DFT results

compound & symmetry & system & theory & remark & result \\
\hline
VIr & P21/m & on the lattice of NbIr & HSE06 & - & near-Fermi-level density of states (DOS, window half-width ≈ 0.2 eV) 0.658 states/eV per atom; mean Fermi velocity ⟨v_F⟩ 4.147 10⁵ m/s \\
AlLuSi2O7 & C2 & - & BLYP & - & electron band mass 0.46 m_e \\
InMgIBrCl & Pmmm & - & MACE-MPA-0 (machine-learned potential) & - & volume 31.1 Å^3/atom \\
AlRu3Ti2 & Cmmm & - & r2SCAN & - & E_f -0.85 eV per atom \\
KCsSb2O4 & C2 & - & HSE06 & - & calculated energy band gap 3.36 eV \\
ThNa2Br3Cl3 & P31m & - & DD-RSH-CAM & - & calculated energy band gap 7.53 eV \\
MnCuAs & P4/nmm & -2% (001) biaxial strain & CHGNet 0.3.0 (machine-learned potential) & not the ground state & volume 13.9 Å^3/atom \\
VTiHfN3 & P3m1 & -0.8% (0001) biaxial strain & PBEsol & - & near-Fermi-level density of states (DOS, window half-width ≈ 0.2 eV) 0.481 states/eV per atom; E(ε) − E(0) 1.837 meV/atom; average in-plane normal stress (+ tensile, − compressive) -3.926 GPa \\
Rb2TeO3 & P321 & (0001) biaxial strain, ε_∥ = +1.5%, ε_⊥ = 0 & HSE06 & - & calculated direct band gap 4.969 eV; E(ε) − E(0) 1.878 meV/atom; average in-plane normal stress (+ tensile, − compressive) 0.817 GPa \\
Hg2Cd3Se2Te3 & R3m & - & AM05 & - & volume 32.5 Å^3/atom \\
HfSe2 & Pbca & - & PBEsol & without LO-TO splitting & top zone-centre optical mode 241 cm-1 \\
GaAlNb8Ge2 & P422 & - & HSE06 & - & calculated energy band gap 0.00 eV \\